Simulation summary

According to r²SCAN+rVV10, monoclinic calcium antimonide (CaSb₂) in C2/m has an equilibrium crystal shape (ECS) elongation of 1.27, a particle flatness (Wulff model) of 1.168, a largest {hkl} Wulff area fraction of 32 %, an average surface energy γ_avg of the Wulff particle of 0.46 J/m2, a formation energy of a 5 nm nanoparticle of -0.512 eV/atom and a Wulff shape sphericity Ψ of 0.90. At the DFT-r2SCAN level, hexagonal intermetallic ThGa₂ in P6/mmm shows an equilibrium crystal shape (ECS) elongation of 1, a particle flatness (Wulff model) of 1.04, an average surface energy γ_avg of the Wulff particle of 1.23 J/m2, a formation energy of a 5 nm nanoparticle of -0.511 eV/atom, a Wulff shape sphericity Ψ of 0.91 and a proportion of the equilibrium crystal habit covered by {0001} faces of 0.1 %. According to r²SCAN+U, orthorhombic barium nickel oxide (BaNiO₂) in Cmcm has an equilibrium crystal shape (ECS) elongation of 1.71, a particle flatness (Wulff model) of 1.121, a largest {hkl} Wulff area fraction of 33 %, an average surface energy γ_avg of the Wulff particle of 0.87 J/m2, a formation energy of a 5 nm nanoparticle of -1.897 eV/atom and a Wulff shape sphericity Ψ of 0.89. At the r²SCAN+rVV10 level, orthorhombic La₄GeTe₃ in Cmmm shows an equilibrium crystal shape (ECS) elongation of 1.01, a particle flatness (Wulff model) of 1.011, a largest {hkl} Wulff area fraction of 66 %, an average surface energy γ_avg of the Wulff particle of 0.66 J/m2, a formation energy of a 5 nm nanoparticle of -1.504 eV/atom and a Wulff shape sphericity Ψ of 0.81. According to r²SCAN+rVV10, chalcopyrite AlCuTe₂ has an equilibrium crystal shape (ECS) elongation of 1.178, a particle flatness (Wulff model) of 1, a largest {hkl} Wulff area fraction of 44 %, an average surface energy γ_avg of the Wulff particle of 0.55 J/m2, a formation energy of a 5 nm nanoparticle of -0.276 eV/atom and a Wulff shape sphericity Ψ of 0.93. According to r²SCAN+rVV10, orthorhombic titanium germanide (TiGe) in Pnma has an equilibrium crystal shape (ECS) elongation of 1.11, a particle flatness (Wulff model) of 1.035, a largest {hkl} Wulff area fraction of 42 %, an average surface energy γ_avg of the Wulff particle of 1.53 J/m2, a formation energy of a 5 nm nanoparticle of -0.457 eV/atom and a Wulff shape sphericity Ψ of 0.90. At the DFT-r2SCAN level, orthorhombic intermetallic TiCu₃Zn in Cmcm shows an equilibrium crystal shape (ECS) elongation of 1.02, a particle flatness (Wulff model) of 1.02, a largest {hkl} Wulff area fraction of 29 %, an average surface energy γ_avg of the Wulff particle of 1.86 J/m2, a formation energy of a 5 nm nanoparticle of 0.056 eV/atom and a Wulff shape sphericity Ψ of 0.95. According to DFT-r2SCAN, rhombohedral Sc₄Te₂Se in R3̄m has an equilibrium crystal shape (ECS) elongation of 1.18, a particle flatness (Wulff model) of 1, an average surface energy γ_avg of the Wulff particle of 0.362 J/m2, a formation energy of a 5 nm nanoparticle of -1.101 eV/atom and a Wulff shape sphericity Ψ of 0.80. According to r²SCAN+rVV10, orthorhombic intermetallic Sr₂Pd₂Bi₃ in Cmcm (remark: with most of the surface rearranged) has an equilibrium crystal shape (ECS) elongation of 1.15, a particle flatness (Wulff model) of 1.125, an average surface energy γ_avg of the Wulff particle of 0.64 J/m2, a formation energy of a 5 nm nanoparticle of -0.564 eV/atom and a Wulff shape sphericity Ψ of 0.95. At the DFT-r2SCAN level, SnV₂C MAX phase shows an equilibrium crystal shape (ECS) elongation of 1.07, a particle flatness (Wulff model) of 1, an average surface energy γ_avg of the Wulff particle of 1.606 J/m2, a formation energy of a 5 nm nanoparticle of -0.213 eV/atom and a Wulff shape sphericity Ψ of 0.95. At the r²SCAN+rVV10 level, BaPd2Al3 in Cmcm shows an equilibrium crystal shape (ECS) elongation of 1.1, a particle flatness (Wulff model) of 1.03, a largest {hkl} Wulff area fraction of 28 %, an average surface energy γ_avg of the Wulff particle of 1.286 J/m2, a formation energy of a 5 nm nanoparticle of -0.531 eV/atom and a Wulff shape sphericity Ψ of 0.95. At the r²SCAN+rVV10 level, hexagonal zirconium lead nitride (Zr₂PbN) in P6₃/mmc shows an equilibrium crystal shape (ECS) elongation of 1.07, a particle flatness (Wulff model) of 1, an average surface energy γ_avg of the Wulff particle of 1.53 J/m2, a formation energy of a 5 nm nanoparticle of -0.949 eV/atom and a Wulff shape sphericity Ψ of 0.96. At the DFT-r2SCAN level, rhombohedral calcium uranium oxide (Ca₃UO₆) in R3̄ shows an equilibrium crystal shape (ECS) elongation of 1, a particle flatness (Wulff model) of 1.06, a largest {hkl} Wulff area fraction of 41 %, an average surface energy γ_avg of the Wulff particle of 1.04 J/m2, a formation energy of a 5 nm nanoparticle of -3.296 eV/atom and a Wulff shape sphericity Ψ of 0.945. At the r²SCAN+rVV10 level, monoclinic gadolinium bismuth oxide (Gd₃Bi₂O₈) in Cm shows an equilibrium crystal shape (ECS) elongation of 1.04, a particle flatness (Wulff model) of 1.13, an average surface energy γ_avg of the Wulff particle of 0.78 J/m2, a formation energy of a 5 nm nanoparticle of -2.558 eV/atom and a Wulff shape sphericity Ψ of 0.92. According to DFT-r2SCAN, orthorhombic barium nickel silicide (BaNi₂Si) in Pmmn has an equilibrium crystal shape (ECS) elongation of 1.02, a particle flatness (Wulff model) of 1.89, a largest {hkl} Wulff area fraction of 42 %, an average surface energy γ_avg of the Wulff particle of 0.86 J/m2, a formation energy of a 5 nm nanoparticle of -0.318 eV/atom and a Wulff shape sphericity Ψ of 0.86. At the r²SCAN+rVV10 level, tetragonal cadmium zinc telluride (Cd₃ZnTe₄) in I4̄2m shows an equilibrium crystal shape (ECS) elongation of 1, a particle flatness (Wulff model) of 1.01, a largest {hkl} Wulff area fraction of 65 %, an average surface energy γ_avg of the Wulff particle of 0.39 J/m2, a formation energy of a 5 nm nanoparticle of -0.412 eV/atom and a Wulff shape sphericity Ψ of 0.91. At the r²SCAN+rVV10 level, rhombohedral lithium magnesium antimonide (Li₄MgSb₂) in R3̄m (remark: with most of the surface rearranged) shows an equilibrium crystal shape (ECS) elongation of 1, a particle flatness (Wulff model) of 1.044, a largest {hkl} Wulff area fraction of 71 %, an average surface energy γ_avg of the Wulff particle of 0.45 J/m2, a formation energy of a 5 nm nanoparticle of -0.588 eV/atom and a Wulff shape sphericity Ψ of 0.85. At the DFT-r2SCAN level, orthorhombic hafnium nickel germanide (HfNiGe) in Pnma shows an equilibrium crystal shape (ECS) elongation of 1.01, a particle flatness (Wulff model) of 1.07, a largest {hkl} Wulff area fraction of 24 %, an average surface energy γ_avg of the Wulff particle of 2.01 J/m2, a formation energy of a 5 nm nanoparticle of -0.525 eV/atom and a Wulff shape sphericity Ψ of 0.95. According to DFT-r2SCAN, hexagonal Mn₆Si₂B in P6̄2m has an equilibrium crystal shape (ECS) elongation of 1, a particle flatness (Wulff model) of 1.02, a largest {hkl} Wulff area fraction of 39 %, an average surface energy γ_avg of the Wulff particle of 1.956 J/m2, a formation energy of a 5 nm nanoparticle of -0.126 eV/atom and a Wulff shape sphericity Ψ of 0.96. At the r²SCAN+rVV10 level, orthorhombic intermetallic LaNiSn in Pnma shows an equilibrium crystal shape (ECS) elongation of 1.11, a particle flatness (Wulff model) of 1.01, a largest {hkl} Wulff area fraction of 34 %, an average surface energy γ_avg of the Wulff particle of 1.147 J/m2, a formation energy of a 5 nm nanoparticle of -0.469 eV/atom and a Wulff shape sphericity Ψ of 0.94. At the r²SCAN+rVV10 level, La6Ir3Te in P21/m shows an equilibrium crystal shape (ECS) elongation of 1.19, a particle flatness (Wulff model) of 1.26, a largest {hkl} Wulff area fraction of 22 %, an average surface energy γ_avg of the Wulff particle of 0.86 J/m2, a formation energy of a 5 nm nanoparticle of -0.708 eV/atom and a Wulff shape sphericity Ψ of 0.90. According to DFT-r2SCAN, orthorhombic thorium chromium boride (ThCr₂B₆) in Immm has an equilibrium crystal shape (ECS) elongation of 1.15, a particle flatness (Wulff model) of 1.138, a largest {hkl} Wulff area fraction of 45 %, an average surface energy γ_avg of the Wulff particle of 2.52 J/m2, a formation energy of a 5 nm nanoparticle of -0.364 eV/atom and a Wulff shape sphericity Ψ of 0.93. At the DFT-r2SCAN level, orthorhombic intermetallic Y₆Co₂In in Immm shows an equilibrium crystal shape (ECS) elongation of 1.15, a particle flatness (Wulff model) of 1.01, a largest {hkl} Wulff area fraction of 18 %, an average surface energy γ_avg of the Wulff particle of 1.154 J/m2, a formation energy of a 5 nm nanoparticle of 0.004 eV/atom and a Wulff shape sphericity Ψ of 0.96. According to DFT-r2SCAN, trigonal intermetallic La₂Pt₆Al in P3̄m1 has an equilibrium crystal shape (ECS) elongation of 1, a particle flatness (Wulff model) of 1.47, a largest {hkl} Wulff area fraction of 33 %, an average surface energy γ_avg of the Wulff particle of 1.268 J/m2, a formation energy of a 5 nm nanoparticle of -0.914 eV/atom and a Wulff shape sphericity Ψ of 0.92. At the DFT-r2SCAN level, orthorhombic titanium tantalum carbide (TiTa₂C₃) in Immm shows an equilibrium crystal shape (ECS) elongation of 1, a particle flatness (Wulff model) of 1, an average surface energy γ_avg of the Wulff particle of 1.79 J/m2, a formation energy of a 5 nm nanoparticle of -0.664 eV/atom and a Wulff shape sphericity Ψ of 0.81. According to r²SCAN+rVV10, cubic magnesium cadmium sulfide (Mg₃CdS₄) in P4̄3m has an equilibrium crystal shape (ECS) elongation of 1, a particle flatness (Wulff model) of 1, a largest {hkl} Wulff area fraction of 100 %, an average surface energy γ_avg of the Wulff particle of 0.73 J/m2, a formation energy of a 5 nm nanoparticle of -1.287 eV/atom and a Wulff shape sphericity Ψ of 0.905. According to r²SCAN+rVV10, monoclinic intermetallic LaMg₃Ir in P2₁/m has an equilibrium crystal shape (ECS) elongation of 1.08, a particle flatness (Wulff model) of 1.15, a largest {hkl} Wulff area fraction of 23 %, an average surface energy γ_avg of the Wulff particle of 0.942 J/m2, a formation energy of a 5 nm nanoparticle of -0.169 eV/atom and a Wulff shape sphericity Ψ of 0.94. At the DFT-r2SCAN level, monoclinic intermetallic La₆CoIn₂ in C2/m shows an equilibrium crystal shape (ECS) elongation of 1.01, a particle flatness (Wulff model) of 1, a largest {hkl} Wulff area fraction of 45 %, an average surface energy γ_avg of the Wulff particle of 0.615 J/m2, a formation energy of a 5 nm nanoparticle of -0.191 eV/atom and a Wulff shape sphericity Ψ of 0.89. According to DFT-r2SCAN, trigonal strontium iron iridium oxide (SrFeIrO₆) in P312 has an equilibrium crystal shape (ECS) elongation of 1, a particle flatness (Wulff model) of 1.06, an average surface energy γ_avg of the Wulff particle of 0.77 J/m2 and a formation energy of a 5 nm nanoparticle of -1.501 eV/atom. According to DFT-r2SCAN, orthorhombic intermetallic LaNi₄Rh in Cmmm has an equilibrium crystal shape (ECS) elongation of 1.08, a particle flatness (Wulff model) of 1.03, a largest {hkl} Wulff area fraction of 23 %, an average surface energy γ_avg of the Wulff particle of 1.849 J/m2, a formation energy of a 5 nm nanoparticle of -0.084 eV/atom and a Wulff shape sphericity Ψ of 0.97. At the DFT-r2SCAN level, tetragonal PdSbO₄ in I4₁md shows an equilibrium crystal shape (ECS) elongation of 1.61, a particle flatness (Wulff model) of 1, a largest {hkl} Wulff area fraction of 57 %, an average surface energy γ_avg of the Wulff particle of 1.071 J/m2, a formation energy of a 5 nm nanoparticle of -0.947 eV/atom and a Wulff shape sphericity Ψ of 0.88. At the DFT-r2SCAN level, hexagonal hafnium lead carbide (Hf₂PbC) in P6₃/mmc shows an equilibrium crystal shape (ECS) elongation of 1, a particle flatness (Wulff model) of 1.01, a largest {hkl} Wulff area fraction of 39 %, an average surface energy γ_avg of the Wulff particle of 1.597 J/m2, a formation energy of a 5 nm nanoparticle of -0.496 eV/atom and a Wulff shape sphericity Ψ of 0.94.